Relaxed structures from a DFT study of Fe on Al's site at the As core of the 30° Shockley partial in AlAs (F-43m)

They can include metastable forms and reference structures, such as a clean host or a free molecule. Learned potentials proposed many of the starting structures, and made any amorphous part.

The defect in the dipole's cell (Al287As288Fe, charge -3, net moment 4 μB), relaxed in r2SCAN:
576
Lattice="21.4726 -19.6914 0.9582 20.3661 19.6914 -0.876 0 0 16.0645" pbc="T T T"
As 12.511 9.413 -0.379
Al 14.846 10.224 -0.255
Al 28.775 10.255 -0.31
As 17.216 6.138 -0.21
As 24.19 6.135 -0.176
Al 19.538 6.951 -0.175
Al 26.501 6.956 -0.23
As 19.516 9.409 -0.187
As 26.471 9.408 -0.231
Al 21.837 10.228 -0.18
As 14.875 12.69 -0.228
Al 17.209 13.507 -0.151
Al 24.159 13.512 -0.169
Al 24.257 3.679 -0.121
As 21.84 12.683 -0.142
As 17.271 15.967 -0.06
As 24.185 15.958 -0.091
Al 15.199 0.399 0.015
Al 19.608 16.804 -0.033
Al 26.905 -2.862 0.221
Al 12.978 -2.902 0.255
As 29.34 -6.952 0.381
As 31.69 -3.598 0.369
Al 10.744 -6.262 0.462
Al 31.669 -6.085 0.472
As 10.744 -3.86 0.464
As 8.406 -7.003 0.602
Al 6.127 -2.864 0.711
Al 34.046 -2.821 0.828
As 6.22 -0.439 0.902
Al 3.99 0.405 0.973
As 41.251 -0.425 1.078
Al 38.965 0.41 1.136
As 34.206 -0.377 1.228
As 4.254 2.867 1.228
Al 6.642 3.619 1.359
As 6.658 6.117 1.385
Al 34.545 3.748 1.479
As 34.588 6.195 1.516
As 32.235 3.021 1.636
Al 8.997 6.92 1.553
Al 11.343 10.261 1.606
As 11.425 2.807 1.665
As 13.705 6.132 1.703
Al 29.956 7.015 1.659
As 29.941 9.455 1.678
Al 13.736 3.661 1.774
Al 27.723 3.687 1.828
As 20.71 6.135 1.84
As 27.664 6.146 1.771
Al 16.031 6.948 1.785
Al 23.026 6.953 1.832
As 16.023 9.412 1.764
As 22.997 9.408 1.824
Al 18.35 10.229 1.82
Al 25.313 10.232 1.786
As 25.308 12.68 1.821
As 30.078 -0.429 1.919
As 18.461 2.862 1.883
As 25.42 2.86 1.892
Al 20.773 3.678 1.898
As 18.367 12.689 1.858
Al 20.693 13.514 1.877
Al 23.072 16.813 1.943
As 9.53 -0.564 2.042
As 23.257 -0.421 2.036
Al 11.723 0.356 1.993
Al 18.611 0.407 2.034
Al 25.56 0.404 2.003
As 20.743 15.971 1.964
As 16.324 -0.416 2.063
As 18.754 -16.817 2.213
Al 21.077 -15.992 2.18
Al 21.139 -6.149 2.248
As 21.08 -3.692 2.175
Al 16.428 -2.872 2.191
Al 23.395 -2.876 2.18
As 21.145 -13.528 2.252
Al 16.53 -12.689 2.31
Al 23.475 -12.714 2.265
As 16.533 -10.235 2.331
As 23.493 -10.248 2.286
Al 18.847 -9.421 2.286
Al 25.823 -9.435 2.331
As 18.824 -6.964 2.264
As 25.811 -6.971 2.296
Al 14.18 -6.158 2.334
As 14.137 -3.707 2.272
As 28.096 -3.689 2.27
Al 30.419 -2.831 2.306
Al 32.21 0.67 2.303
Al 28.14 -6.149 2.366
Al 9.567 -2.944 2.431
As 30.495 -10.281 2.465
Al 11.9 -9.452 2.455
As 11.89 -7.018 2.475
As 32.838 -6.946 2.511
Al 7.25 -6.167 2.624
Al 35.183 -6.161 2.728
As 7.253 -3.737 2.688
As 35.238 -3.699 2.817
Al 37.594 -2.888 2.915
Fe 7.516 0.38 2.857
As 2.831 -0.418 2.977
Al 0.555 0.414 3.032
As 37.808 -0.433 3.123
Al 35.511 0.371 3.22
As 7.828 2.806 3.351
As 35.662 2.853 3.447
Al 33.434 7.002 3.542
Al 10.152 3.59 3.608
As 10.19 6.089 3.585
As 12.517 9.424 3.637
Al 31.143 3.828 3.677
As 31.104 6.259 3.664
Al 12.508 6.942 3.688
Al 28.782 10.26 3.702
As 14.95 2.857 3.818
As 28.888 2.861 3.825
As 17.215 6.135 3.807
As 24.193 6.138 3.838
Al 19.537 6.951 3.842
Al 26.504 6.966 3.783
As 19.518 9.41 3.829
As 26.474 9.418 3.783
Al 14.849 10.236 3.761
Al 21.84 10.233 3.836
As 14.871 12.703 3.79
Al 24.171 13.525 3.844
As 21.948 2.859 3.916
Al 17.268 3.674 3.873
Al 24.254 3.681 3.893
As 21.851 12.69 3.874
Al 17.206 13.513 3.869
As 24.219 15.978 3.923
As 19.792 -0.417 4.046
As 26.69 -0.42 4.044
Al 15.114 0.4 4.043
Al 22.087 0.403 4.03
Al 28.992 0.384 3.964
As 17.261 15.973 3.966
Al 19.598 16.806 3.985
As 12.825 -0.432 4.088
As 22.223 -16.813 4.179
Al 17.6 -15.997 4.235
Al 24.571 -16.001 4.194
As 17.603 -3.694 4.202
As 24.575 -3.697 4.21
Al 19.905 -2.873 4.172
Al 26.896 -2.869 4.245
As 17.671 -13.531 4.302
As 24.634 -13.529 4.272
Al 19.989 -12.709 4.267
Al 26.977 -12.723 4.336
As 20.004 -10.246 4.291
As 26.997 -10.247 4.35
Al 15.374 -9.421 4.349
Al 22.326 -9.43 4.289
As 15.352 -6.971 4.333
As 22.308 -6.969 4.265
Al 24.632 -6.155 4.29
Al 17.657 -6.148 4.272
Al 12.954 -2.883 4.271
As 13.07 -10.25 4.442
As 29.344 -6.948 4.397
As 31.704 -3.589 4.381
Al 29.333 -9.431 4.45
Al 10.714 -6.17 4.478
Al 31.674 -6.081 4.486
As 10.675 -3.727 4.475
As 8.403 -6.991 4.612
Al 6.172 -2.834 4.739
Al 34.082 -2.852 4.831
As 6.322 -0.393 4.862
Al 32.278 0.668 4.892
Al 4.054 0.407 4.982
As 41.212 -0.421 5.104
Al 38.921 0.41 5.171
As 4.264 2.878 5.236
As 34.412 -0.444 5.263
Al 6.639 3.682 5.289
As 6.659 6.156 5.403
Al 34.568 3.754 5.478
As 34.596 6.199 5.53
Al 9.007 6.928 5.559
Al 11.345 10.265 5.621
As 11.413 2.809 5.675
As 32.278 2.999 5.656
As 13.701 6.126 5.721
Al 29.951 7.026 5.689
As 29.939 9.464 5.699
Al 13.733 3.653 5.797
Al 27.714 3.691 5.817
As 27.66 6.15 5.784
Al 16.028 6.945 5.801
Al 23.027 6.953 5.847
As 16.022 9.41 5.778
As 22.997 9.408 5.84
Al 18.35 10.227 5.835
Al 25.313 10.23 5.802
As 25.306 12.679 5.839
As 18.463 2.862 5.899
As 25.413 2.861 5.905
Al 20.775 3.677 5.915
As 20.711 6.135 5.856
As 18.37 12.687 5.871
Al 20.696 13.515 5.889
Al 23.077 16.817 5.947
As 16.325 -0.418 6.05
As 30.273 -0.364 5.962
Al 18.614 0.406 6.034
Al 25.528 0.404 6.031
As 20.749 15.972 5.974
As 23.234 -0.424 6.06
Al 11.626 0.373 6.084
As 18.743 -16.817 6.23
Al 21.069 -15.991 6.194
As 21.077 -3.693 6.195
Al 16.425 -2.873 6.199
Al 23.39 -2.877 6.198
As 21.143 -13.526 6.268
Al 16.536 -12.686 6.324
Al 23.473 -12.709 6.278
As 16.535 -10.232 6.349
As 23.495 -10.243 6.301
Al 18.848 -9.42 6.303
Al 25.826 -9.429 6.346
As 18.823 -6.964 6.283
As 25.82 -6.962 6.312
Al 14.18 -6.157 6.343
Al 21.137 -6.15 6.266
As 14.134 -3.707 6.273
As 28.121 -3.668 6.282
Al 30.449 -2.795 6.318
Al 28.151 -6.135 6.38
As 30.498 -10.276 6.482
Al 11.898 -9.446 6.456
As 11.886 -7.01 6.455
As 32.837 -6.943 6.529
Al 7.25 -6.181 6.643
Al 9.556 -2.958 6.552
As 7.247 -3.748 6.719
Al 35.18 -6.158 6.754
As 35.225 -3.696 6.859
Al 37.579 -2.879 6.941
As 9.575 -0.582 6.883
Al 7.394 0.394 6.937
As 2.835 -0.411 6.962
Al 0.558 0.418 7.029
As 37.759 -0.42 7.177
Al 35.463 0.433 7.305
As 7.78 2.838 7.327
As 35.661 2.892 7.475
Al 10.163 3.57 7.622
As 10.174 6.072 7.602
Al 33.431 7.001 7.555
Al 31.12 3.763 7.667
As 31.113 6.211 7.669
Al 12.5 6.931 7.703
As 12.512 9.415 7.653
Al 28.776 10.257 7.721
As 14.96 2.854 7.835
As 28.853 2.885 7.831
As 17.217 6.139 7.823
Al 26.501 6.957 7.802
As 19.518 9.412 7.846
As 26.471 9.41 7.8
Al 14.847 10.226 7.776
As 14.876 12.691 7.804
Al 29.025 0.436 7.914
As 21.948 2.858 7.935
Al 17.272 3.678 7.888
Al 24.256 3.68 7.911
As 24.19 6.136 7.856
Al 19.538 6.952 7.858
Al 21.84 10.233 7.852
As 21.846 12.69 7.89
Al 17.21 13.508 7.881
Al 24.166 13.52 7.86
As 24.198 15.974 7.939
As 26.725 -0.411 8.03
As 17.272 15.968 7.973
Al 19.609 16.805 7.998
As 12.912 -0.438 8.084
As 19.77 -0.417 8.067
Al 15.172 0.396 8.053
Al 22.07 0.401 8.054
As 22.223 -16.809 8.19
Al 24.569 -15.992 8.196
As 17.592 -3.691 8.219
As 24.583 -3.691 8.224
Al 19.897 -2.873 8.189
Al 17.607 -15.989 8.258
As 17.673 -13.525 8.32
As 24.631 -13.524 8.287
Al 19.991 -12.707 8.284
As 20.007 -10.244 8.307
Al 22.329 -9.428 8.306
As 15.343 -6.968 8.35
As 22.312 -6.967 8.28
Al 24.636 -6.151 8.305
Al 17.65 -6.147 8.289
Al 12.972 -2.892 8.286
Al 26.906 -2.862 8.253
Al 26.971 -12.717 8.357
As 26.995 -10.244 8.37
Al 15.367 -9.421 8.365
As 29.341 -6.95 8.415
As 31.69 -3.597 8.402
As 13.057 -10.243 8.456
Al 29.332 -9.431 8.466
Al 10.742 -6.243 8.496
Al 31.67 -6.084 8.505
As 10.731 -3.835 8.499
As 8.407 -7 8.629
Al 6.147 -2.862 8.756
Al 34.046 -2.821 8.86
As 6.218 -0.402 8.944
Al 3.961 0.421 9.004
As 41.249 -0.423 9.113
Al 38.963 0.41 9.171
As 34.206 -0.376 9.26
As 4.238 2.88 9.253
Al 6.612 3.66 9.327
As 6.655 6.137 9.417
Al 34.545 3.748 9.511
As 34.588 6.196 9.546
Al 9.003 6.921 9.579
Al 11.344 10.26 9.638
As 11.426 2.806 9.691
As 32.236 3.021 9.668
As 13.702 6.129 9.736
Al 29.957 7.015 9.69
As 29.942 9.455 9.708
Al 13.742 3.659 9.808
As 27.665 6.146 9.803
Al 16.03 6.946 9.818
As 16.022 9.411 9.797
Al 25.312 10.23 9.817
As 18.459 2.861 9.916
As 25.421 2.86 9.924
Al 20.772 3.677 9.931
Al 27.723 3.687 9.86
As 20.709 6.134 9.873
Al 23.025 6.953 9.864
As 22.996 9.408 9.856
Al 18.349 10.228 9.852
As 18.368 12.689 9.89
As 25.305 12.679 9.853
Al 20.694 13.514 9.909
As 30.078 -0.429 9.951
Al 25.56 0.404 10.034
As 20.744 15.972 9.996
Al 23.073 16.811 9.973
As 9.53 -0.598 10.067
As 16.311 -0.416 10.096
As 23.258 -0.421 10.066
Al 11.705 0.365 10.064
Al 18.603 0.405 10.065
As 18.754 -16.817 10.246
Al 21.075 -15.99 10.211
As 21.08 -3.692 10.206
Al 16.424 -2.872 10.224
Al 23.394 -2.876 10.211
As 21.144 -13.526 10.285
Al 16.53 -12.69 10.341
Al 23.472 -12.711 10.297
As 23.492 -10.246 10.319
Al 18.847 -9.421 10.317
As 18.824 -6.965 10.295
As 25.811 -6.968 10.331
Al 21.139 -6.15 10.28
As 14.132 -3.703 10.303
As 28.096 -3.689 10.302
Al 30.419 -2.831 10.338
Al 32.21 0.67 10.335
As 16.534 -10.235 10.362
Al 25.821 -9.432 10.366
Al 14.178 -6.155 10.366
Al 28.14 -6.149 10.399
As 30.495 -10.282 10.498
Al 11.899 -9.446 10.486
As 11.886 -7.009 10.508
As 32.838 -6.948 10.544
Al 9.562 -2.956 10.492
Al 7.251 -6.187 10.655
As 7.256 -3.753 10.725
Al 35.182 -6.162 10.76
As 35.237 -3.699 10.849
Al 37.593 -2.888 10.947
Al 7.517 0.385 10.934
As 2.83 -0.417 11.012
Al 0.548 0.415 11.068
As 37.805 -0.433 11.156
Al 35.509 0.371 11.253
As 7.8 2.831 11.345
As 35.662 2.853 11.48
Al 10.177 3.574 11.639
As 10.177 6.072 11.619
Al 33.434 7.001 11.573
Al 31.143 3.828 11.709
As 31.103 6.259 11.696
Al 12.503 6.93 11.721
As 12.511 9.413 11.67
Al 28.784 10.253 11.734
As 17.213 6.133 11.84
Al 26.504 6.964 11.815
As 26.474 9.416 11.815
Al 14.844 10.229 11.794
As 14.868 12.698 11.822
As 14.948 2.852 11.853
As 21.948 2.858 11.948
As 28.887 2.861 11.857
Al 17.267 3.671 11.906
Al 24.254 3.68 11.925
As 24.193 6.137 11.87
Al 19.535 6.949 11.874
As 19.517 9.408 11.862
Al 21.839 10.231 11.869
As 21.849 12.688 11.906
Al 17.204 13.51 11.901
Al 24.17 13.517 11.879
Al 28.992 0.384 11.995
As 17.259 15.97 11.997
As 24.21 15.973 11.958
Al 19.595 16.805 12.017
As 12.816 -0.434 12.145
As 19.793 -0.418 12.073
As 26.69 -0.42 12.075
Al 15.109 0.395 12.085
Al 22.088 0.402 12.06
As 22.22 -16.812 12.212
Al 24.563 -15.994 12.227
As 17.603 -3.695 12.232
As 24.575 -3.696 12.243
Al 19.906 -2.874 12.203
Al 17.6 -15.996 12.268
As 17.67 -13.531 12.335
As 24.629 -13.527 12.307
Al 19.988 -12.709 12.3
As 20.003 -10.246 12.324
Al 22.325 -9.43 12.323
As 22.308 -6.969 12.298
Al 24.631 -6.154 12.324
Al 17.658 -6.149 12.303
Al 12.955 -2.885 12.308
Al 26.896 -2.868 12.277
Al 26.97 -12.723 12.375
As 26.996 -10.248 12.385
Al 15.375 -9.422 12.38
As 15.353 -6.972 12.363
As 29.344 -6.95 12.43
As 31.703 -3.59 12.414
As 13.07 -10.251 12.47
Al 29.333 -9.433 12.484
Al 10.715 -6.17 12.519
Al 31.673 -6.082 12.519
As 10.675 -3.725 12.53
As 8.406 -6.999 12.644
Al 6.172 -2.888 12.774
Al 34.082 -2.853 12.863
As 6.331 -0.43 12.92
Al 32.277 0.669 12.924
Al 4.043 0.406 13.016
As 41.207 -0.422 13.136
Al 38.917 0.41 13.203
As 34.411 -0.444 13.296
As 4.256 2.87 13.269
Al 6.622 3.659 13.356
As 6.659 6.136 13.43
Al 34.567 3.753 13.51
As 34.596 6.199 13.561
Al 9.005 6.92 13.599
As 11.4 2.788 13.716
As 32.278 2.999 13.688
Al 29.951 7.024 13.722
As 29.939 9.461 13.733
Al 11.343 10.26 13.654
Al 13.727 3.642 13.83
Al 27.714 3.691 13.849
As 13.694 6.117 13.755
As 27.66 6.149 13.816
Al 16.023 6.94 13.833
As 16.018 9.405 13.81
Al 25.313 10.227 13.835
As 18.464 2.862 13.931
As 25.413 2.861 13.937
Al 20.776 3.677 13.947
As 20.711 6.134 13.888
Al 23.027 6.951 13.879
As 22.996 9.406 13.872
Al 18.347 10.224 13.867
As 18.367 12.684 13.903
As 25.305 12.675 13.873
Al 20.693 13.511 13.923
As 30.272 -0.364 13.994
As 20.744 15.969 14.005
Al 23.071 16.811 13.987
As 16.34 -0.421 14.078
As 23.235 -0.423 14.091
Al 18.624 0.406 14.064
Al 25.528 0.404 14.063
Al 21.069 -15.991 14.231
As 21.077 -3.693 14.226
Al 16.43 -2.876 14.231
Al 23.389 -2.877 14.231
Al 11.606 0.347 14.157
As 18.743 -16.817 14.263
As 21.142 -13.527 14.302
Al 23.472 -12.71 14.316
As 23.494 -10.244 14.335
Al 18.847 -9.42 14.336
As 18.823 -6.964 14.315
As 25.82 -6.963 14.345
Al 21.137 -6.15 14.298
As 14.14 -3.713 14.305
As 28.121 -3.668 14.314
Al 16.535 -12.686 14.357
As 16.535 -10.233 14.381
Al 25.825 -9.431 14.382
Al 14.183 -6.162 14.374
Al 28.15 -6.135 14.413
Al 30.449 -2.795 14.351
As 30.495 -10.283 14.514
Al 11.9 -9.454 14.486
As 11.891 -7.021 14.487
As 32.835 -6.947 14.561
Al 9.556 -2.954 14.611
Al 7.253 -6.196 14.675
Al 35.178 -6.161 14.786
As 7.252 -3.767 14.756
As 35.224 -3.698 14.891
Al 37.578 -2.881 14.973
As 2.837 -0.418 14.995
Al 7.402 0.379 15.015
As 9.588 -0.593 15.113
Al 0.56 0.415 15.057
As 37.758 -0.421 15.21
Al 35.462 0.433 15.338
As 7.777 2.827 15.375
As 35.661 2.892 15.507
As 10.171 6.069 15.639
Al 33.431 6.998 15.588
Al 10.16 3.567 15.668
Al 31.12 3.763 15.7
As 31.113 6.211 15.702
Al 12.497 6.929 15.738
Al 29.025 0.436 15.946
As 14.96 2.854 15.868
As 28.853 2.885 15.863
Al 17.272 3.678 15.919
As 21.949 2.858 15.967
As 12.953 -0.449 16.106
As 19.776 -0.417 16.099
As 26.725 -0.412 16.063
Al 22.074 0.401 16.086
As 22.227 -16.812 16.224
Al 24.575 -16.001 16.249
Al 19.899 -2.873 16.221
Al 17.607 -15.989 16.291
As 24.633 -13.531 16.319
Al 19.99 -12.707 16.318
As 20.007 -10.244 16.34
Al 22.328 -9.428 16.339
As 22.312 -6.967 16.313
Al 24.635 -6.151 16.338
Al 17.652 -6.148 16.321
As 17.595 -3.692 16.251
As 24.583 -3.691 16.256
As 17.672 -13.525 16.353
Al 26.976 -12.731 16.397
As 26.996 -10.254 16.4
Al 15.368 -9.423 16.398
As 15.345 -6.971 16.383
As 13.058 -10.247 16.488
Al 29.33 -9.434 16.499
